First-principles data

fluorite-type cobalt disilicide, Si antisite on the Co site (Si_Co) by PBEsol (remark: not checked against measurements) → trace of the relaxation volume tensor 7.6 Å³, strain derivative of the formation energy under tensile biaxial strain in the (001) plane -72 meV/%, ∂E_form/∂ε for [100] uniaxial loading with free lateral relaxation, tensile strain positive -22 meV/%
atomic H adsorbed on β-Si3N4(0001) with 6.0 Cl and 6.0 NH per nm², areal density of adsorbates: 0.67 nm⁻² by RPBE-D3//r2SCAN+rVV10 (remark: not checked against measurements) → adsorption energy (negative if bound) -0.04 eV, adsorption energy using one-half the total energy of free H₂ as the zero 2.24 eV
Ti(CH3CH(CH3)O)3(NH2) adsorbed on N/Ti-terminated TiN(100) by optB88-vdW//rev-vdW-DF2 (remark: the same calculation in rev-vdW-DF2 missed its lab check) → formation energy referenced to solid Ti and gas-phase CH₄, H₂O, NH₃ and H₂ -1.92 eV
gaseous H3PO3, name: phosphonic acid by binary-encounter-Bethe (BEB) theory on Hartree-Fock orbitals with an ωB97M-V threshold (remark: not checked against measurements) → electron-impact TICS at 100 eV 7.61 Å², electron-impact TICS at 200 eV 6.53 Å², electron-impact TICS at 500 eV 4.07 Å², electron-impact TICS at 1000 eV 2.53 Å²
single gas-phase pair of neutral K and Ca atoms, lowest-lying state found, classical elastic scattering, repulsive part of the interaction, vs. relative kinetic energy by scalar-relativistic PBE0 (remark: not checked against measurements) → transport cross-section σtr at E = 100 eV 3.75 Å², transport cross-section σtr at E = 300 eV 2.05 Å², transport cross-section σtr at E = 1000 eV 0.950 Å², transport cross-section σtr at E = 3000 eV 0.416 Å²
otherwise H-terminated Si(001)-(2×1) with nonrebonded SB steps, reaction AsH3(g) → AsH2* + H* (dissociative adsorption) at two neighbouring atoms of a step's edge (bare Si and bare Si), lateral cell area of 4.73 nm² by transition-state theory on RPBE//r2SCAN+rVV10 (remark: r2SCAN+rVV10 missed its lab check on barriers; a spin crossing wasn't calculated) → log rate (base 10, s⁻¹ per free site) with the gas at 1 Torr as the initial state, at 800 °C 1.8, log rate (base 10, s⁻¹ per free site) with the gas at 1 Torr as the initial state, at 1000 °C 1.9
isolated slab with 8 metal-atom layers built from bulk P42/nmc ZrO₂ in the (100) orientation, hkl for a 3.6 × 3.6 × 5.2 Å cell, adsorbate-free, in-plane cell optimized, areas quoted as cleaved by r2SCAN+rVV10 (remark: not checked against measurements; the film left that phase as it relaxed, and what it became depends on the search) → d_1,2 (cation layers numbered from the surface, mean of both surfaces) 1.095 Å, d_2,3 (cation layers numbered from the surface, mean of both surfaces) 2.611 Å, d_3,4 (cation layers numbered from the surface, mean of both surfaces) 1.226 Å, d_4,5 (cation layers numbered from the surface, mean of both surfaces) 2.536 Å
gas-phase reaction GeCl3(NHtBu) → GeCl3 + NHtBu by PBE0-D3(BJ) → Ge-L bond length in the reactant (L = leaving ligand, bound through N) 1.790 Å, Σ(Wiberg-Mayer bond orders) to the leaving ligand 0.93, inverse compliance constant of the breaking bond 357 N/m, Bader charge of the leaving ligand in the reactant -0.43 e, electronic dissociation energy with fragments kept at their geometries in the reactant 334 kJ/mol